First-principles data

Formula & Symmetry & Case & Method & Remark & Result \\
\hline
HfTa2Nb2C5 & C2/m & (100) surface, 10.6 Å film & r2SCAN+SOC & - & DOS within ~0.2 eV of EF 0.337 states/eV per atom \\
Sc5Ag4Zn & P4/mmm & (110) surface, 7.2 Å film & DFT (r2SCAN) & - & vacuum work function 3.65 eV \\
Al2Zr5Sb & Fmmm & neutral vacancy on the zirconium sublattice (V_Zr) (14-fold site), cell size N_atoms = 32 & hybrid DFT (HSE06) & doubtful: the average over energy may be far from the value at the Fermi level itself, and can even change the other way & DOS within ~0.4 eV of EF 0.691 states/eV per atom \\
HfCo2Ga5 & I4/mmm & (100) surface, 3.9 Å film & DFT-PBEsol & - & magnetic moment per atom 0.24 μB per atom \\